{"formula": "MgCd3Se4", "sg": "Amm2", "xc": "WC", "electron band mass [m_0]": 0.09}
{"formula": "Sc4In3YN8", "sg": "Pm", "xc": "DFT (PBEsol)", "remark": "doubtful", "electron band mass [m_0]": 0.41}
{"formula": "monoclinic gold bismuth chloride AuBiCl₄", "sg": "#12", "xc": "optB88-vdW", "electron band mass [m_0]": 0.72}
{"formula": "hexagonal MoSSe", "sg": "#187", "case": "-0.75% isotropic strain within the (0001) plane", "xc": "GFN1-xTB (tight binding)", "remark": "doubtful: it relaxed to a cell whose proportions differ from the given one's by over 8%", "electron band mass [m_0]": 0.82}
{"formula": "BeZn3S4", "sg": "R3m", "xc": "DFT (r2SCAN)", "electron band mass [m_0]": 0.23}
{"formula": "rhombohedral CsKH₆SnO₆", "sg": "#146", "xc": "DFT (r2SCAN)", "electron band mass [m_0]": 0.43}
{"formula": "tetragonal tungsten trioxide", "sg": "#129", "xc": "DFT (PBEsol)", "remark": "doubtful", "electron band mass [m_0]": 0.24, "measured": "WO3 (P21/c): electron mass = 0.9 m_e (298 K, approximate value)"}
{"formula": "monoclinic ZnN₄H₈Br₂", "sg": "#12", "case": "under biaxial strain of +2% in the (001) plane, other dimensions fixed", "xc": "DFT-LDA", "electron band mass [m_0]": 0.58}
{"formula": "monoclinic scandium gallium aluminum oxide Sc₂GaAlO₆", "sg": "#8", "case": "P = 7.5 GPa", "xc": "GLLB-SC", "electron band mass [m_0]": 0.52}
{"formula": "Ga8PAs6Sb", "sg": "Pmm2", "case": "+2% biaxial strain in the (001) plane", "xc": "DFT (PBEsol)", "remark": "doubtful: the gap is so narrow that the bands may be inverted", "electron band mass [m_0]": 0.02}
{"formula": "tetragonal aluminum barium niobium oxide AlBa₂NbO₆", "sg": "#123", "xc": "DFT (PBEsol)", "remark": "doubtful", "electron band mass [m_0]": 0.41}
{"formula": "tetragonal SrGeCl₄", "sg": "#129", "xc": "optB88-vdW", "electron band mass [m_0]": 0.60}
{"formula": "monoclinic HfZrO₄ (HZO)", "sg": "#11", "case": "+1% [100] uniaxial strain, lateral dimensions fixed", "xc": "DFT-LDA", "electron band mass [m_0]": 0.83}
{"formula": "rhombohedral InGaZnO₄ (IGZO)", "sg": "#160", "case": "+1.6% isotropic strain within the (0001) plane", "xc": "DFT (PBE)", "electron band mass [m_0]": 0.18, "measured": "unstrained InGaZnO4 (amorphous): electron mass = 0.34 m_e"}
{"formula": "orthorhombic potassium lutetium titanium oxide KLuTi₂O₆", "sg": "#38", "xc": "PBEsol+U", "electron band mass [m_0]": 1.54}
{"formula": "monoclinic SnGe₂Si₃N₈", "sg": "#5", "xc": "WC", "electron band mass [m_0]": 0.32}
{"formula": "trigonal Mg₂Cd₂Se₃Te", "sg": "#156", "xc": "PBE+D3(BJ)", "electron band mass [m_0]": 0.12}
{"formula": "rhombohedral calcium indium zirconium oxide CaIn₂ZrO₆", "sg": "#155", "xc": "DFT (PBE)", "electron band mass [m_0]": 0.46}
{"formula": "monoclinic magnesium cadmium zinc oxide MgCd₃Zn₃O₇", "sg": "#8", "case": "+0.8% [001] uniaxial strain", "xc": "DFT (PBE)", "electron band mass [m_0]": 0.09}
{"formula": "orthorhombic GeMoAs₂F₄", "sg": "#38", "xc": "PBE+D2", "remark": "doubtful", "electron band mass [m_0]": 1.40}
{"formula": "orthorhombic lead titanium tin oxide Pb₂TiSnO₆", "sg": "#25", "case": "+1.5% isotropic strain within the (010) plane", "xc": "vdW-DF-cx", "electron band mass [m_0]": 0.64}
{"formula": "tetragonal BaCaLuAsO₆", "sg": "#131", "case": "-1% isotropic strain within the (001) plane", "xc": "DFT (PBE)", "electron band mass [m_0]": 0.39}
{"formula": "orthorhombic lead hafnium tin oxide Pb₂HfSnO₆", "sg": "#25", "xc": "RPBE", "electron band mass [m_0]": 0.35}
{"formula": "tetragonal lead hafnium titanium oxide Pb₂HfTiO₆", "sg": "#107", "case": "P = 5 GPa", "xc": "rev-vdW-DF2", "remark": "doubtful", "electron band mass [m_0]": 0.81}
{"formula": "rhombohedral Cr₄S₃Se₃", "sg": "#146", "case": "+0.8% [0001] uniaxial strain", "xc": "DFT (PBEsol)", "remark": "doubtful: the gap is so narrow that the bands may be inverted", "electron band mass [m_0]": 0.26}
{"formula": "InAl2PAs2", "sg": "I-4m2", "case": "at 1 GPa", "xc": "DFT (r2SCAN)", "remark": "doubtful", "electron band mass [m_0]": 0.33}
{"formula": "InGaO3", "sg": "R-3", "case": "-1.2% biaxial strain in the (0001) plane", "xc": "DFT (PBE)", "electron band mass [m_0]": 0.19}
{"formula": "trigonal ZrSiC₂", "sg": "#156", "xc": "RPBE", "electron band mass [m_0]": 0.92}
{"formula": "monoclinic WMo₂S₄Se₂", "sg": "#8", "case": "+1.5% [010] uniaxial strain, lateral dimensions fixed", "xc": "PBE+D3(BJ)", "remark": "doubtful", "electron band mass [m_0]": 0.63}
{"formula": "tetragonal sodium scandium tin oxide NaScSn₂O₆", "sg": "#121", "xc": "BLYP", "electron band mass [m_0]": 0.32}
{"formula": "cubic strontium zirconate", "case": "P = 2.5 GPa", "xc": "DFT-LDA", "electron band mass [m_0]": 0.47}
{"formula": "tetragonal strontium zirconium titanium oxide Sr₃ZrTi₂O₉", "sg": "#123", "case": "under biaxial strain of +2% in the (110) plane, other dimensions fixed", "xc": "DFT (PBEsol)", "electron band mass [m_0]": 0.63}